Crystal  Space group  System  Method  Remark  Result
V3IrRh  Cmmm  -  optPBE-vdW  -  density of states within about 0.4 eV of the Fermi level 1.048 states/eV per atom
W4ReMo3Sn4  Amm2  +1.5% biaxial strain in the (100) plane, other dimensions held  r2SCAN+SOC  -  density of states within about 0.4 eV of the Fermi level 0.412 states/eV per atom
GaNb4S8  F-43m  -  r2SCAN  -  density of states within about 0.4 eV of the Fermi level 0.500 states/eV per atom
Ni4Pd5  Immm  (100)-layered antiferromagnetic order  rMS-RPBEl  -  density of states within about 0.4 eV of the Fermi level 0.916 states/eV per atom; largest spin moment on one atom 0.984 μB
AsB2N  Cm  -  GFN1-xTB (tight binding)  -  density of states within about 0.4 eV of the Fermi level 0.188 states/eV per atom
NbRu2Ti2V2Zr  P-4m2  -  r2SCAN  -  density of states within about 0.4 eV of the Fermi level 0.766 states/eV per atom; largest spin moment on one atom 2.000 μB
Ag2Ga2MgY2  P-1  ordered C2/m structure  TASK  -  density of states within about 0.4 eV of the Fermi level 0.454 states/eV per atom
GeMnSn  I4mm  ferromagnetic alignment  LDA  -  density of states within about 0.4 eV of the Fermi level 0.734 states/eV per atom; spin polarisation near the Fermi level 22.47 %; largest spin moment on one atom 1.202 μB
AlAsIn5P7  R3m  -2% (0001) biaxial strain  OFR2  -  density of states within about 0.4 eV of the Fermi level 0.174 states/eV per atom
W5Se8Te2  P3m1  on the lattice of Pt5Se8Te2  LDA  -  density of states within about 0.4 eV of the Fermi level 0.898 states/eV per atom
CrIr  P4/mmm  -  SCAN  -  density of states within about 0.4 eV of the Fermi level 0.732 states/eV per atom; largest spin moment on one atom 1.896 μB
CoMo4NiRu6  Cm  uniaxially strained by -0.75% along [001]  PBEsol  -  density of states within about 0.4 eV of the Fermi level 1.025 states/eV per atom; energy relative to the unstrained cell 0.803 meV/atom; uniaxial stress, positive in tension -2.434 GPa
Al3CoTa2  P6_3/mmc  -  PBEsol  -  density of states within about 0.4 eV of the Fermi level 0.687 states/eV per atom
TiN  F-43m  -  MS2  -  density of states within about 0.4 eV of the Fermi level 0.390 states/eV per atom
In5Ni  I4/mcm  +1.5% (001) biaxial strain  LDA  -  density of states within about 0.4 eV of the Fermi level 0.361 states/eV per atom
FeNi2  Pnma  -  PBEsol  -  density of states within about 0.4 eV of the Fermi level 0.942 states/eV per atom; spin polarisation near the Fermi level -54.64 %; largest spin moment on one atom 2.674 μB
Al3S4  Fd-3m  -  r2SCAN+D4  -  density of states within about 0.4 eV of the Fermi level 0.227 states/eV per atom; energy relative to the C2/m structure -40.60 meV/atom
B2 MnNi  Pm-3m  -  r2SCAN+rVV10  doubtful: the cell's symmetry or starting geometry may have kept it from a lower structure  density of states within about 0.4 eV of the Fermi level 0.548 states/eV per atom; largest spin moment on one atom 3.840 μB; orbital moment of the most magnetic element 0.008 μB
IrRh2Pt12  I4/m  at 5 GPa  r2SCAN  -  density of states within about 0.4 eV of the Fermi level 1.455 states/eV per atom
FeIr9V2  P4/mmm  -  HSE06  not the ground state  density of states within about 0.4 eV of the Fermi level 0.430 states/eV per atom; spin polarisation near the Fermi level 18.08 %; largest spin moment on one atom 3.727 μB
Mo2Pb2Se10V  P-3m1  -  MS-B86bl  -  density of states within about 0.4 eV of the Fermi level 0.676 states/eV per atom; spin polarisation near the Fermi level 15.19 %; largest spin moment on one atom 1.525 μB
C20H20AsF6O4S12  P-1  under an applied pressure of 1 GPa  HSE06+D3(BJ)  -  density of states within about 0.4 eV of the Fermi level 0.059 states/eV per atom
TaNbZn4Tl2  P4/mmm  +1% biaxial strain in the (110) plane, other dimensions held  PBEsol  -  density of states within about 0.4 eV of the Fermi level 0.321 states/eV per atom; energy relative to the unstrained cell 2.615 meV/atom; mean in-plane stress, positive in tension 2.797 GPa
HfNbPt2Se8  C2/m  cell parameters taken from NbHfPt2S8  rVV10  -  density of states within about 0.4 eV of the Fermi level 0.332 states/eV per atom